First-principles data

According to HSE, the FeCoScGe₂(100) surface (space group I4̄m2) (7.7 Å film) has an electronic DOS in a window of about ±0.2 eV centered on the Fermi energy of 0.270 states/eV per atom, a spin polarization P close to the Fermi level of 23.15 % and a maximum atom-resolved spin moment of 2.918 μ_B. According to r²SCAN, the NiPtRu₂(112̄0) surface (space group R3m) (8.0 Å film) has an electronic DOS in a window of about ±0.2 eV centered on the Fermi energy of 1.428 states/eV per atom. At the LDA level, the GaIn₅Y₆(100) surface (space group Cmmm) (7.8 Å film) shows an electronic DOS in a window of about ±0.2 eV centered on the Fermi energy of 1.195 states/eV per atom. According to GGA-PBEsol, the Sn₃Pd₄Mg₂(001) surface (space group C2/m) (9.1 Å film) has an electronic DOS in a window of about ±0.2 eV centered on the Fermi energy of 0.664 states/eV per atom.